When cubic Laves phase Al2Y ((110) top surface, current along [1-10], single crystal with fully diffuse surfaces) is calculated with r²SCAN + a Boltzmann size-effect model (remark: not checked against measurements; its bulk resistivity comes from a calculation that missed its lab check), the film resistivity ρ at t = 5 nm, T = 295 K is 44.9 μΩ-cm, the film resistivity ρ at t = 10 nm, T = 295 K is 36.6 μΩ-cm and the film resistivity ρ at t = 20 nm, T = 295 K is 32.2 μΩ-cm. When the gas-phase dissociative ionization e⁻ + BMe(NH3) → BMe + NH3⁺ + 2 e⁻ is calculated with CCSD(T)//ωB97X-D3(BJ) (remark: not checked against measurements), the thermochemical reaction threshold ΔE(0 K) is 10.41 eV.